DFT results

DFT (r2SCAN) gives CeV4B4 (Immm) a theoretical band gap of 0.0 eV.

DFT (r2SCAN) predicts that MoFeNi6 (P-6m2) has a theoretical band gap of 0.0 eV.

hybrid DFT (HSE06) gives PbLuAuSe3 (Cmc21) a theoretical band gap of 1.5 eV.

hybrid DFT (HSE06) gives trigonal LiLuGe2O6 (#163) a theoretical band gap of 6.1 eV.

DFT (r2SCAN) predicts that tetragonal Ni12P5 has a theoretical band gap of 0.0 eV. Experiment gives it a band gap of 0 eV (metallic, no gap).

hybrid DFT (HSE06) predicts that tetragonal Cu2ZnCl4 (#121) has a theoretical band gap of 3.2 eV.

r2SCAN+U gives orthorhombic CdNi2O4 (#74) a theoretical band gap of 0.0 eV.

DFT (r2SCAN) gives Fe3Co5Si6 (P-1) a theoretical band gap of 0.0 eV.